Task: estimate the PBEsol ΔSCF on HSE06 geometries result for an O atom (bonded to 2 Si at 1.59 to 1.60 Å with an angle of 153°; 2.0 Å into the amorphous SiO2 from the interface) in a stack of monoclinic ZrO2(001) on amorphous SiO2 (remark: atoms' shifts narrowly missed their lab check; one small model of the interface; includes this model's interface dipole).
Answer: core-level O 1s binding-energy shift (relative to the mean line inside the monoclinic ZrO2) 1.59 eV, initial-state part of the O 1s shift (relative to the mean line inside the monoclinic ZrO2) -0.09 eV and final-state (screening) part of the O 1s shift (relative to the mean line inside the monoclinic ZrO2) 1.68 eV

Task: estimate the RPBE//rev-vdW-DF2 result for the reaction SiH3Cl* → SiH2Cl* + H* on Si-terminated TaSi2(10-12) (remark: not checked against measurements).
Answer: reaction energy (each species adsorbed separately) -0.33 eV

Q: What does CCSD(T)//PBE0-D3(BJ) give for the gas-phase reaction [AlH2(NEt2)]2 → 2 AlH2(NEt2) (remark: not checked against measurements)?
A: The dissociation enthalpy at 298 K is 233.7 kJ/mol.

Task: estimate the LAK ΔSCF on r2SCAN geometries result for the nearest metal to an H on metal at an O vacancy holding one H (charge +1) in amorphous indium-gallium oxide (3:1 In:Ga) (remark: not checked against measurements; a learned potential made the glass; without the cell's charged background, about 0.2 eV higher per unit of positive charge; some sites include a lasting rearrangement of the glass).
Answer: core-level In 3d binding-energy shift (relative to its element's mean in the defect-free film, mean over 5 sites where that is In) 0.26 eV, core-level In 3d binding-energy shift (relative to its element's mean in the defect-free film, lowest of 5 sites where that is In) 0.14 eV and core-level In 3d binding-energy shift (relative to its element's mean in the defect-free film, highest of 5 sites where that is In) 0.42 eV

Q: What does HSE06 give for a single water molecule incorporated molecularly or as two hydroxyl groups in amorphous indium gallium zinc oxide (In:Ga:Zn = 1:3:2) (at a site beside a void where it rests at charge 0 as two hydroxyls, with O bonded to Ga at 1.81 Å, Zn at 1.97 Å, and O bonded to Ga at 1.91 Å, Ga at 2.05 Å, Zn at 2.24 Å) (remark: a learned potential made the glass; not checked against measurements, and a related check on crystals missed; one site in one model)?
A: The energy as two hydroxyls less that as the whole molecule is -0.25 eV.

Q: What does r2SCAN-D4//ωB97X-D3(BJ) give for gaseous RhF2(OH) (name: difluoro(hydroxo)rhodium)?
A: The electronic energy of the singlet relative to the triplet is 0.42 eV.

Q: What does ωB97X-D3(BJ) give for the gas-phase silylation Cu(acac)2 + Si2H6 → Cu(SiH3)(acac) + SiH3OC(CH3)(CHC(CH3)(O)) (acac: acetylacetonate)?
A: The Cu-O distance (reacting bond in the first reactant) is 1.92 Å, the Cu-O Mayer bond order (reacting bond in the first reactant) is 1.16, the Hirshfeld charge on the Cu in the first reactant is 0.65 e, the Si-Si distance (reacting bond in the second reactant) is 2.33 Å, the Si-Si Mayer bond order (reacting bond in the second reactant) is 0.95 and the Hirshfeld charge on the Si at the reaction site in the second reactant is 0.2 e.

Task: estimate the HSE06 result for an Ir-on-Al substitution (Ir_Al) in α-Al₂O₃ (R-3c) (ground-state configuration in each charge state) (remark: not checked against measurements).
Answer: relaxation volume (charge 0) 6.7 Å³, slope of the formation energy with tensile biaxial strain in the (001) plane (charge 0) -173 meV/% and slope of the formation energy with tensile strain under uniaxial stress along [100] (charge 0) -61 meV/%

Q: What does PBEsol give for wurtzite GaN ((0001) film at +1% biaxial strain) (remark: not checked against measurements)?
A: The static permittivity perpendicular to c (at fixed strain) is 10.44 and the static permittivity along c (at fixed strain) is 11.33.

Q: What does ωB97M(2)//PBE0-D3(BJ) give for the gas-phase reaction BH2(NMe2) → BH3 + MeN=CH2 (remark: not checked against measurements)?
A: The reaction enthalpy at 298 K is 261.7 kJ/mol.

Task: estimate the r2SCAN+rVV10 result for the reaction HfCl4 → HfCl3* + Cl* at a full inhibitor layer of 2,2,6,6-tetramethyl-3,5-heptanedione (enol) (bound by Hthd → C11H19O2* + ½ H2; 1.9 per nm²) on Ru (0001), bare (cell footprint 1.57 nm²) (remark: not checked against measurements; a higher saddle may lie on the way; other bonds change too; the inhibitors move aside, over an unknown barrier).
Answer: transition-state energy (relative to the separated reactants) -2.15 eV and shift of the transition-state energy by the inhibitor (inhibited less uninhibited surface, each at its best site) 0.67 eV

Q: What does r2SCAN give for an In atom (bonded to 5 O; 2.81 Å from the defect) at interstitial H (charge -1; as a hydroxyl; nearest metals In at 2.5 Å, In at 2.6 Å, In at 2.8 Å, In at 2.8 Å and Zn at 3.4 Å) in a-InGaZnO (In:Ga:Zn = 10:1:1) (remark: not checked against measurements; a learned potential made the glass; it may ionize in a larger cell; metals trap two of the electrons, and in HSE06 such forms are almost never as stable as charge +1; without the cell's charged background, about 0.2 eV higher per unit of positive charge; with the core hole its sign may differ)?
A: The initial-state In 1s binding-energy shift (relative to its element's mean in the defect-free film) is 0.44 eV and the initial-state In 1s binding-energy shift (relative to the same atom without the defect) is 0.09 eV.